Calculated properties

Within PBE+D3(BJ), Hf3S4Se2 (Cm) (+1% biaxial strain in the (010) plane) (remark: doubtful) is found to have an electron effective mass of 0.51 m_e.
the cadmium zinc sulfide Cd7ZnS8 (P3m1) (+1.6% biaxial strain parallel to (11-20), zero out-of-plane strain) was studied in PBEsol, where its electron effective mass equals 0.12 m_e.
Within LDA, K2O6BrCl (R3m) (+1.2% strain applied along the [1-100] axis) is found to have an electron effective mass of 0.97 m_e.
Within PBEsol, the sodium lanthanum titanium oxide NaLaTi2O6 (I-42m) (pressurized to 4 GPa) (remark: doubtful) is found to have an electron effective mass of 0.68 m_e.
Within PBEsol, the zinc indium scandium oxide Zn2InScO5 (P6_3/mmc) is found to have an electron effective mass of 0.24 m_e.
Tl2CO3 (C2/m) (+4.5% biaxial strain parallel to (010), zero out-of-plane strain) was studied in AM05 (remark: doubtful), where its electron effective mass equals 0.56 m_e.
GeCr2SiS6 (R3) was studied in rVV10 (remark: not the ground state; doubtful), where its electron effective mass equals 2.30 m_e.
Within PBEsol, ZnSiO3 (Ibam) (-0.5% strain applied along the [010] axis) is found to have an electron effective mass of 0.46 m_e.